## orthorhombic RhSi (rhodium monosilicide) (space group Pnma), substitutional Pt on the Rh site
RPBE on r2SCAN geometries results
remark: not checked against measurements
defect formation energy of dissolved Pt, chemical potentials fixed by bulk Pt and bulk Rh: 0.17 eV

## an extra Rh atom in amorphous Na2Si2O5, charge +2, Fermi level at mid-gap, mean over cells' lowest sites
PBEsol on r2SCAN geometries results
remark: not checked against measurements; a learned potential made the glass; an electronic state is unsure
insertion energy relative to bulk Rh: 3.16 eV
formation energy with μ_Rh set to the energy of an isolated Rh atom: -3.51 eV